Computed values

Within r2SCAN, neutral hydrogen at an interstitial site (H<sub>i</sub>) in In<sub>7</sub>P<sub>5</sub>Sb<sub>2</sub> (P1) (periodic cell with 28 atoms) is found to have a computed widest gap near the Fermi level of 0.329 eV and a computed gap between filled and empty levels of 0.000 eV.